{"formula": "NaZnP", "sg": "P-6m2", "xc": "GGA-PBEsol", "electron effective mass [mₑ]": 0.40}
{"formula": "Ba2La2O2Se3", "sg": "C2/m", "xc": "GGA-PBEsol", "low-frequency dielectric constant": 16}
{"formula": "hcp Fe", "case": "[0001]–[1-100] shear strain: +1.5%", "xc": "r²SCAN", "remark": "without LO-TO splitting", "top zone-centre optical mode [cm⁻¹]": 339}
{"formula": "VS2", "sg": "R-3m", "case": "+1.6% (0001) biaxial strain", "xc": "r2SCAN+D3(BJ)", "atomic volume [Å³/atom]": 18}